Computed values

KPb$_{5}$ScO$_{12}$ (C2/m, No. 12) by DFT-r2SCAN → crystal density 7.15 g/cm3, energy above the convex hull of competing phases 19 meV/atom, E$_{coh}$ 4.21 eV per atom
NiPt$_{3}$ (P-1, No. 2) by DFT-r2SCAN → crystal density 18.49 g/cm3, energy above the convex hull of competing phases 3 meV/atom, E$_{coh}$ 5.52 eV per atom, DOS at the Fermi level 0.69 per eV per atom
Sb$_{22}$Te$_{3}$ (R3, No. 146) by r2SCAN+D4 → crystal density 6.45 g/cm3, energy above the convex hull of competing phases 21 meV/atom, DOS at the Fermi level 0.03 per eV per atom
CaSc$_{3}$O$_{5}$ (Cmcm, No. 63) by DFT-r2SCAN → crystal density 4.00 g/cm3, energy above the convex hull of competing phases 18 meV/atom, E$_{coh}$ 6.72 eV per atom, DOS at the Fermi level 0.22 per eV per atom
Li$_{2}$MgSiC$_{2}$ (I-42d, No. 122) by DFT-r2SCAN → crystal density 2.54 g/cm3, E$_{coh}$ 4.14 eV per atom
tolovkite (IrSbS) by r2SCAN+rVV10 → crystal density 10.35 g/cm3, energy above the convex hull of competing phases -118 meV/atom, E$_{coh}$ 5.05 eV per atom; vs observed: density 10.45 g/cm³ (pyrite type, 298 K, ordered, X-ray density)
Nd3PtCl3 (I4132) by r2SCAN+rVV10 → crystal density 6.11 g/cm3, energy above the convex hull of competing phases -9 meV/atom, DOS at the Fermi level 0.48 per eV per atom
LaBi3O6 (Ia-3) by DFT-r2SCAN → crystal density 8.19 g/cm3, energy above the convex hull of competing phases 109 meV/atom, E$_{coh}$ 4.60 eV per atom
CaSc2O4 (Fd-3m) by DFT-r2SCAN → crystal density 3.46 g/cm3, energy above the convex hull of competing phases 25 meV/atom, E$_{coh}$ 6.74 eV per atom; vs observed: CaSc2O4 (Pnma): density 3.89 g/cm³
3R-TaS$_{2}$ (R3m, No. 160) by rev-vdW-DF2 → crystal density 7.01 g/cm3, energy above the convex hull of competing phases -5 meV/atom, DOS at the Fermi level 0.80 per eV per atom; vs observed: TaS2 (hexagonal, P63/mmc): density 6.86 g/cm³
In$_{3}$GaTe$_{4}$ (I-42m, No. 121) by r2SCAN+rVV10 → crystal density 6.16 g/cm3, energy above the convex hull of competing phases 76 meV/atom, E$_{coh}$ 2.96 eV per atom
CsScS$_{2}$ (I-42d, No. 122) by DFT-r2SCAN → crystal density 2.97 g/cm3, energy above the convex hull of competing phases 97 meV/atom, E$_{coh}$ 4.53 eV per atom
tetragonal scheelite BiVO$_{4}$ by r2SCAN+U → crystal density 7.05 g/cm3, energy above the convex hull of competing phases -57 meV/atom; vs observed: BiVO4 (pucherite, Pbcn): density 6.57 g/cm³
Pt$_{3}$Ag (R-3m, No. 166) by DFT-r2SCAN → crystal density 18.39 g/cm3, E$_{coh}$ 4.99 eV per atom, DOS at the Fermi level 1.15 per eV per atom
PdRhO$_{4}$ (P2/m, No. 10) by DFT-r2SCAN → crystal density 7.27 g/cm3, energy above the convex hull of competing phases 13 meV/atom, E$_{coh}$ 4.17 eV per atom, DOS at the Fermi level 0.26 per eV per atom
ZnGaPS (R3m, No. 160) by r2SCAN+rVV10 → crystal density 4.16 g/cm3, energy above the convex hull of competing phases 25 meV/atom, E$_{coh}$ 3.55 eV per atom
EuGe$_{15}$SiTe$_{31}$ (P1, No. 1) by r2SCAN+rVV10 → crystal density 5.42 g/cm3, energy above the convex hull of competing phases 52 meV/atom, E$_{coh}$ 3.12 eV per atom
LiIr$_{2}$Si$_{2}$ (I4/mmm, No. 139) by DFT-r2SCAN → crystal density 9.50 g/cm3, energy above the convex hull of competing phases 17 meV/atom, E$_{coh}$ 5.72 eV per atom, DOS at the Fermi level 0.42 per eV per atom
BaGd$_{2}$NiO$_{5}$ (Immm, No. 71) by DFT-r2SCAN → crystal density 7.75 g/cm3, energy above the convex hull of competing phases -1 meV/atom, E$_{coh}$ 6.20 eV per atom
Mg$_{2}$In$_{2}$SeS$_{4}$ (P-3m1, No. 164) by r2SCAN+rVV10 → crystal density 3.92 g/cm3, energy above the convex hull of competing phases 56 meV/atom, E$_{coh}$ 3.77 eV per atom
NaZr2N3 (Immm) by DFT-PBEsol → crystal density 5.67 g/cm3, energy above the convex hull of competing phases 35 meV/atom
PbSm2ZrO7 (P2/c) by DFT-r2SCAN → crystal density 7.67 g/cm3, energy above the convex hull of competing phases 8 meV/atom
Pb$_{2}$LaCl$_{2}$F$_{5}$ (I4/mmm, No. 139) by r2SCAN+rVV10 → crystal density 7.11 g/cm3, E$_{coh}$ 4.76 eV per atom
LiBaPd (P4/nmm) by DFT-r2SCAN → crystal density 5.31 g/cm3, energy above the convex hull of competing phases 5 meV/atom, E$_{coh}$ 2.97 eV per atom, DOS at the Fermi level 0.46 per eV per atom